Simulation summary

According to DFT-HSE06, NiTa2F12 (P-1) has a magnetic moment of 0.13 Bohr magnetons per atom. According to PBEsol+U, CmCl3 (0001) (P6_3/m) (slab thickness = 4.1 Å) has a magnetic moment of 1.75 Bohr magnetons per atom. At the DFT-HSE06 level, Cr2Ag2SbS6 (C2/m) shows a magnetic moment of 0.45 Bohr magnetons per atom. At the DFT-r2SCAN level, Hf2CrB6 (10-10) (P6/mmm) (slab thickness = 9.2 Å) shows a magnetic moment of 0.15 Bohr magnetons per atom. At the DFT-HSE06 level, Co2AgAl (11-20) (P3m1) (slab thickness = 5.4 Å) shows a magnetic moment of 0.94 Bohr magnetons per atom. According to r2SCAN+rVV10, Ni3Co2Pt (Pm) has a magnetic moment of 1.07 Bohr magnetons per atom. At the DFT (LDA) level, the (10-10) surface of La2Fe3 (P-3m1) (10.5 Å film) shows a magnetic moment of 0.72 Bohr magnetons per atom. At the DFT-PBEsol level, the (010) surface of double perovskite Ca2FeOsO6 (P21/c) (11.0 Å film) (remark: doubtful) shows a magnetic moment of 0.20 Bohr magnetons per atom. At the r2SCAN-L level, Mn2Fe2NiPd2 (I4mm) shows a magnetic moment of 1.43 Bohr magnetons per atom. At the DFT-HSE06 level, a thin (110)-oriented layer of RuPtNi2Al2 (about 8 Å thick, with copper in place of the outermost aluminum) shows a magnetic moment of 0.39 Bohr magnetons per atom. According to DFT-PBEsol, CuPbF6 (R-3) has a magnetic moment of 0.12 Bohr magnetons per atom. According to DFT-PBEsol, Pt2CoPdNi12 (Fmm2) has a magnetic moment of 0.67 Bohr magnetons per atom.